First-principles data

Formula	Space group	experiment	Functional	Result
Lu2Ni2Te	P-6m2	-	DFT (PBEsol)	density 9.640 g/cm³; mean distance to the nearest neighbour 2.671 Å; lattice constant a 3.956 Å; lattice constant c 7.561 Å; mean distance from the Lu site to its 9 nearest neighbours 2.929 Å
MgZnHg4Se4Te2	Cm	-	DFT (r2SCAN)	density 6.830 g/cm³; mean distance to the nearest neighbour 2.595 Å; lattice constant a 7.563 Å; lattice constant b 13.15 Å; lattice constant c 7.156 Å; β of the conventional cell 90.19 °
Ti3NbC2N2	P4mm	-	DFT (r2SCAN)	density 5.907 g/cm³; mean distance to the nearest neighbour 2.122 Å; lattice constant a 3.065 Å; lattice constant c 8.632 Å; mean distance from the Nb site to its 6 nearest neighbours 2.184 Å
ZrCuAg2	I4/mmm	-	DFT (r2SCAN)	density 8.980 g/cm³; mean distance to the nearest neighbour 2.866 Å; lattice constant a 4.177 Å; lattice constant c 7.853 Å; mean distance from the Cu site to its 12 nearest neighbours 2.896 Å
Cu3InSnSe2	R-3m	-	DFT (PBEsol)	density 7.472 g/cm³; mean distance to the nearest neighbour 2.498 Å; lattice constant a 5.637 Å; lattice constant c 14.10 Å; mean distance from the Cu site to its 2 nearest neighbours 2.361 Å
InPSSe3	P1	-	DFT (r2SCAN)	density 4.118 g/cm³; mean distance to the nearest neighbour 2.209 Å; lattice constant a 5.924 Å; lattice constant b 6.007 Å; lattice constant c 6.274 Å; mean distance from the In site to its 4 nearest neighbours 2.596 Å
BaSnO3	Imma	BaSnO3 (cubic, Pm-3m): density 7.23 g/cm³ (calculated from lattice constant)	DFT (PBEsol)	density 7.209 g/cm³; mean distance to the nearest neighbour 2.229 Å; lattice constant a 5.829 Å; lattice constant b 8.244 Å; lattice constant c 5.829 Å; mean distance from Sn to its 6 nearest neighbours 2.061 Å
Mg4AlSn	P4/mmm	-	DFT (r2SCAN)	density 2.697 g/cm³; mean distance to the nearest neighbour 2.876 Å; lattice constant a 4.715 Å; lattice constant c 6.728 Å; mean distance from the Al site to its 8 nearest neighbours 2.866 Å